DFT results

crystal & space group & case & theory & remark & result \\
\hline
gas-phase reaction Hf(CH3O)(MeCp)2(CH3) + SiH3OSiOSiH3 → Hf(Si(CH3)(OSiH3)2)(CH3O)(MeCp)2 & - & second reactant: a molecular model of a twofold Si, which is a silylene; surface modeled: silica & transition-state theory with Eckart tunneling on ωB97M-V//ωB97X-D3(BJ) & not checked against measurements; overstated, as the saddle lies below the reactants & log10 of the rate constant in cm³ molecule⁻¹ s⁻¹ (100 °C, high-pressure limit) -16.1; log10 of the rate constant in cm³ molecule⁻¹ s⁻¹ (200 °C, high-pressure limit) -16.3; log10 of the rate constant in cm³ molecule⁻¹ s⁻¹ (300 °C, high-pressure limit) -16.4; log10 of the rate constant in cm³ molecule⁻¹ s⁻¹ (400 °C, high-pressure limit) -16.4 \\
amorphous Si₃₆O₇₅H₆ cell representing SiO₂ with one OH per six silicon atoms & - & one NO molecule, at one cell's bottleneck, in a ring of 7 Si and 7 O atoms, centred 2.02 Å from the nearest atom of the undisturbed glass, closest contact O to H 2.38 Å & rev-vdW-DF2 on r²SCAN+rVV10 geometries & not checked against measurements; the glass is a bond-switching model; the search can miss sites where the gas takes an electron or reacts; the top is approximate, as no saddle converged & barrier to permeation (highest point of the easiest path through the glass, relative to the free gas) 0.85 eV; barrier to diffusion (highest point of the easiest path through the glass, relative to the lowest site) 1.17 eV \\
baddeleyite (zirconium(IV) oxide) & - & oxygen vacancy defect next to a silicon-for-zirconium substitution (Vac_O–Si_Zr), charge -1, spin 1/2, on the O site with 3 Zr at a mean 2.09 Å, about C1 symmetry, nucleus: Zr with 6 O at 2.03 to 2.20 Å, 3.45 Å from the atom with the most spin & hybrid DFT (HSE06) & - & quadrupole coupling eQVzz/h of ⁹¹Zr -67.8 MHz; field-gradient asymmetry η 0.46; net spin on the atom (in its Voronoi cell) 0.037 electrons; net s spin on the atom (in its PAW sphere) 0.004 electrons; net p spin on the atom (in its PAW sphere) 0.001 electrons; net d spin on the atom (in its PAW sphere) 0.016 electrons \\
WNi4 & I4/m & averaged over orientations, single crystal with fully diffuse surfaces & r²SCAN+SOC + a Boltzmann size-effect model & not checked against measurements; its bulk resistivity comes from a calculation that missed its lab check & thin-film resistivity at 295 K (5 nm thick) 45.3 μΩ cm; thin-film resistivity at 295 K (10 nm thick) 38.0 μΩ cm; thin-film resistivity at 295 K (20 nm thick) 34.3 μΩ cm; thin-film resistivity at 295 K (50 nm thick) 32.2 μΩ cm \\
CH₃CH₂I* decomposition to CH₃CHI* and H* on the (111) face of iridium carrying 3.1 acetylacetonate groups per square nanometer & - & 1.61 nm² cell, acac: acetylacetonate & harmonic transition-state theory on r²SCAN+rVV10//rev-vdW-DF2 & the same calculation in rev-vdW-DF2 missed its lab check on clean surfaces' barriers; the layer rearranges into a higher form than its reference, and a lower one may exist; the layer rearranges into a lower form than its reference; the layer has a lower arrangement that the search missed; the search may have missed a lower arrangement of the layer & log10 of the backward rate constant in s⁻¹ (300 °C, per site at unit coverages) 0.7 \\
monoclinic (P21/c) Hf0.5Zr0.5O2 with Sr on 6.25% of the cation sites and compensating vacancies on 3.12% of the O sites & - & clamped to the polar phase's (111) plane at +2% biaxial strain, in its own lowest orientation, one quasi-random Hf15Zr15Sr2O62 cell & r²SCAN+rVV10 & not checked against measurements & energy relative to the polar Pca21 film -3.2 meV per formula unit \\
amorphous In-Zn oxide (In:Zn = 1:1) & - & defect-free, quenched sample 7 & r²SCAN ΔSCF & such values missed their lab check; a learned potential made the glass & change in the mean binding-energy difference O 1s less In 3d (relative to crystalline In2O3) -0.10 eV; change in the mean binding-energy difference O 1s less Zn 2p (relative to crystalline ZnO) -0.48 eV \\
an N vacancy with added H near the interface of Si3N4 on the polar faces of GaN & - & 3.9 Å into the GaN from interface 1, the Ga face, (0001), of GaN against Si3N4 & hybrid DFT (HSE06) & one site in one model & net spin moment (charge state +1) 1 μB; length of the H atom's shortest bond, to Ga (charge state +1) 1.683 Å; intrinsic atomic orbital (IAO) charge of the H atom (charge state +1) -0.14 e; largest Hirshfeld spin of one atom, on Ga (charge state +1) 0.23 μB \\